Computed values

compound & system & method & remark & log10 of the uptake rate on Co(0001) over that on SiO2 (150 °C) & log10 of the uptake rate on Co(0001) over that on SiO2 (250 °C) & log10 of the uptake rate on Co(0001) over that on SiO2 (350 °C) \\
\hline
bare cobalt(0001) versus amorphous SiO2, OH coverage 4.1 nm⁻² & initial uptake of bis(tert-butylimido)bis(dimethylamido)molybdenum with no inhibitor, partial pressure of the precursor: 10 Pa & transition-state theory on r2SCAN+rVV10 (no better than guessing on published processes) & this method missed its lab check on sticking probabilities; first steps on ideal surfaces, not a film's selectivity; one patch of a glass that a learned potential made; the slab has a lower form; this approach missed its lab check on selectivity; uptake on Co(0001) may be too high; uptake on SiO2 may be too high & 0.0 & 0.0 & 0.0 \\